{"formula": "LaYGaAl", "sg": "F-43m", "case": "neutral Al vacancy, 32-atom cell, from the pure elements", "xc": "r2SCAN+SOC", "remark": "doubtful: it includes the strain energy of another functional's geometry", "energy of formation [eV]": 1.01}
{"formula": "tetragonal Cd4SSe2Te", "sg": "I-42m", "xc": "r²SCAN", "volume per atom [A^3/atom]": 29.4}
{"formula": "ZrTiSiGe", "sg": "Pm", "case": "(010) surface, 9.2 Å film", "xc": "vdW-DF3-opt2", "remark": "doubtful: it includes the strain energy of another functional's geometry", "surface formation energy [J m-2]": 1.86}
{"formula": "orthorhombic NbRu3Ta", "sg": "Cmcm", "xc": "r²SCAN", "formation energy from the elements [eV per atom]": -0.24}
{"formula": "Ir3RhIn4", "sg": "I4/mmm", "xc": "MACE-MPA-0 (machine-learned potential)", "remark": "doubtful: the cell is unstable against strain in DFT", "elastic tensor component C44 [GPa]": 81.75, "Poisson's ratio ν_H in the Hill approximation": 0.389, "v_L (polycrystal) [km/s]": 4.010, "v_t (polycrystal) [km/s]": 1.710, "θ_D from the mean sound velocity [K]": 223.5}
{"formula": "tetragonal CoCrV2", "sg": "P4/mmm", "xc": "GGA-PBEsol", "DOS within ~0.4 eV of E_F [states/eV per atom]": 1.014, "spin polarization near the Fermi level [%]": 16.39, "highest spin moment of any atom [μB]": 0.750}
{"formula": "tetragonal CdHg4Se2Te3", "sg": "I-4m2", "case": "(100) surface, slab thickness = 9.0 Å", "xc": "AM05", "surface formation energy [J m-2]": 0.21}
{"formula": "tetragonal N6Sc5Y", "sg": "P4/mmm", "case": "neutral point defect V_Sc (site 2 of 3), 48-atom supercell, referenced to the pure elements", "xc": "HSE", "remark": "doubtful: it includes the strain energy of another functional's geometry", "energy of formation [eV]": 11.22}
{"formula": "cubic Mo3Ti", "sg": "Fm-3m", "case": "(110) surface, slab thickness = 11.0 Å", "xc": "GGA-PBEsol", "remark": "doubtful", "DOS within ~0.2 eV of E_F [states/eV per atom]": 0.872}
{"formula": "triclinic AlGaHgS3Se", "sg": "P1", "case": "neutral point defect Se_Hg, 35-atom supercell, referenced to the pure elements", "xc": "DFT-LDA", "remark": "doubtful: it includes the strain energy of another functional's geometry", "energy of formation [eV]": 1.81}
{"formula": "tetragonal AuPt2", "sg": "I4/mmm", "case": "(100) surface, slab thickness = 4.2 Å", "xc": "EAM (force field)", "surface formation energy [J m-2]": 1.18}
{"formula": "V4GaGeC2", "sg": "P-6m2", "xc": "r²SCAN", "lattice constant a [angstrom]": 2.958, "lattice parameter c [angstrom]": 12.40, "theoretical density [g/cm³]": 6.537, "mean nearest-neighbour (NN) spacing [angstrom]": 2.176, "minimum nearest-neighbour distance [angstrom]": 2.015}
{"formula": "Ag2HgGeS2Se2", "sg": "Fmm2", "xc": "HSE", "volume per atom [A^3/atom]": 25.0}
{"formula": "CaZrSi2O7", "sg": "C2", "case": "Ge substituting for Si, 1 in 6", "xc": "HISS", "remark": "doubtful: the cell isn't fully relaxed", "theoretical largest eigenvalue gap in the neighborhood of the Fermi level [eV]": 7.599, "theoretical E_LUMO − E_HOMO [eV]": 7.599}
{"formula": "monoclinic Se3YZr", "sg": "P2_1/m", "xc": "r²SCAN", "formation energy from the elements [eV per atom]": -1.80}
{"formula": "tetragonal CaRhSb2", "sg": "P4/nmm", "case": "(100) surface, slab thickness = 4.3 Å", "xc": "r²SCAN", "remark": "doubtful", "DOS within ~0.2 eV of E_F [states/eV per atom]": 0.850}
{"formula": "Hf3MnN", "sg": "Cmcm", "xc": "r²SCAN", "volume per atom [A^3/atom]": 15.5}
{"formula": "orthorhombic NiRu7Si12", "sg": "C222", "xc": "r²SCAN", "DOS within ~0.4 eV of E_F [states/eV per atom]": 0.319}
{"formula": "orthorhombic AgSSb", "sg": "Pnma", "xc": "r²SCAN", "lattice constant a [angstrom]": 12.45, "b-axis length [angstrom]": 4.237, "lattice parameter c [angstrom]": 6.178}
{"formula": "trigonal GeTi2", "sg": "P31m", "case": "point defect Al_Ge (site 1 of 2), on 1 of 9 sublattice sites", "xc": "r²SCAN", "DOS within ~0.4 eV of E_F [states/eV per atom]": 0.698}
{"formula": "ZnAl2O4 spinel", "sg": "Fd-3m", "xc": "MACE-MPA-0 (machine-learned potential)", "formation energy from the elements [eV per atom]": -2.78, "experiment": "formation enthalpy = -2071.1 kJ/mol (cubic, 298 K)"}
{"formula": "tetragonal Au2BaSn2", "sg": "P4/nmm", "case": "(100) surface, slab thickness = 7.1 Å", "xc": "DFT-LDA", "remark": "doubtful", "DOS within ~0.2 eV of E_F [states/eV per atom]": 0.737}
{"formula": "tetragonal Co5Fe2Ni", "sg": "I4/mmm", "case": "neutral point defect Ni_Co (next to 8 Co and 4 Fe), periodic cell with 32 atoms", "xc": "TM", "DOS within ~0.4 eV of E_F [states/eV per atom]": 0.866, "spin polarization near the Fermi level [%]": -60.05, "cell spin magnetic moment [μB]": 56.46, "highest spin moment of any atom [μB]": 2.711}
{"formula": "2H-SnS2", "sg": "P-3m1", "case": "sheet, 2 layers", "xc": "PBEsol+D3", "theoretical lowest direct bandgap [eV]": 1.628, "experiment": "bulk SnS2 (CdI2 type, P-3m1): smallest direct gap = 2.88 eV (single crystal, forbidden direct transitions, optical absorption)"}